NiAuF5 (#15) by r²SCAN+U shifted to the HSE06 gap => n(589 nm) at 33° from the a axis 1.60, n at 589 nm along the indicatrix axis 39° from the crystallographic c axis 1.88, refractive index for 589 nm light polarised parallel to the b-axis 1.97
CaTi(SO4)3 (#161) by r²SCAN shifted to the HSE06 gap => refractive index perpendicular to the c axis at 589 nm 1.73, n_c(589 nm) 1.74
KC3O3 (#70) by r²SCAN shifted to the HSE06 gap => refractive index n_a at 589 nm 4.69, refractive index for 589 nm light polarised parallel to the b-axis 1.67, n_c(589 nm) 2.47
RbNdHgTe3 (#63) by r²SCAN+rVV10 shifted to the HSE06 gap => refractive index n_a at 589 nm 3.38, refractive index for 589 nm light polarised parallel to the b-axis 2.99, n_c(589 nm) 3.35
RbKTeF6 (#143) by r²SCAN shifted to the HSE06 gap => refractive index perpendicular to the c axis at 589 nm 1.61, n_c(589 nm) 1.53
SrMn(CO3)2 (#148) by r²SCAN+U shifted to the HSE06 gap => refractive index perpendicular to the c axis at 589 nm 1.75, n_c(589 nm) 1.56
AlCrO2Cl2 (Pmm2) by r²SCAN+U+rVV10 shifted to the HSE06 gap => refractive index n_a at 589 nm 1.97, refractive index for 589 nm light polarised parallel to the b-axis 1.88, n_c(589 nm) 1.91
AgMnZrS4 (#74) by r²SCAN shifted to the HSE06 gap => refractive index n_a at 589 nm 3.22, refractive index for 589 nm light polarised parallel to the b-axis 3.54, n_c(589 nm) 2.64
BaSrBiNbO6 (#16) by r²SCAN shifted to the HSE06 gap+SOC => refractive index n_a at 589 nm 2.39, refractive index for 589 nm light polarised parallel to the b-axis 2.34, n_c(589 nm) 2.38
C7H7CeN2O8 (#2) by r²SCAN+rVV10 shifted to the HSE06 gap => RI at 589 nm (vibration direction 45° from b) 1.61, n(589 nm) at 48° from the a axis 1.86, n at 589 nm along the indicatrix axis 43° from the crystallographic c axis 2.34
ordered K1.5Li0.5MoO4 (#164) by r²SCAN shifted to the HSE06 gap => refractive index perpendicular to the c axis at 589 nm 1.83, n_c(589 nm) 1.87
C8H22Br2Si3 (#15) by r²SCAN+rVV10 shifted to the HSE06 gap => n at 589 nm along the indicatrix axis 6° from the crystallographic c axis 1.67, refractive index for 589 nm light polarised parallel to the b-axis 1.72, refractive index at 589 nm nearly normal to the bc plane 1.78
Pb2CdO2ICl (#8) by r²SCAN shifted to the HSE06 gap+SOC => n at 589 nm along the indicatrix axis 47° from the crystallographic c axis 2.34, refractive index for 589 nm light polarised parallel to the b-axis 2.46, n(589 nm) at 13° from the a axis 2.51
CsOsHCl6 (P-1) by r²SCAN+rVV10 shifted to the HSE06 gap => n(589 nm) at 35° from the a axis 1.99, RI at 589 nm (vibration direction 47° from b) 2.15, n at 589 nm along the indicatrix axis 37° from the crystallographic c axis 2.17
Ca4BiPO (#107) by r²SCAN shifted to the HSE06 gap+SOC => refractive index perpendicular to the c axis at 589 nm 3.21, n_c(589 nm) 3.07
YAgW2O8 (C2/m) by r²SCAN shifted to the HSE06 gap => refractive index for 589 nm light polarised parallel to the b-axis 2.17, n at 589 nm along the indicatrix axis 17° from the crystallographic c axis 2.19, n(589 nm) at 21° from the a axis 2.22